Simulation summary

compound; space group; case; theory; remark; ballistic conductance divided by width (Gb/W) [G₀/nm]; area-specific ballistic conductance G_bal/A [×10¹⁵ S/m²]; ratio of ballistic conductance per cross-sectional area to that of the bulk; bulk-normalized conductivity (CRTA, same τ as bulk)
Nb3Al; Pm-3n; suspended (100)-oriented film, 0.72 nm in thickness,, 5 atomic layers, both faces Al/Nb-terminated, 300 K, current along the more conductive in-plane <100> axis; PBEsol on rescaled r2SCAN geometries; "not checked against measurements; functionals differ widely on its moments"; 5.79; 0.632; 0.654; 0.690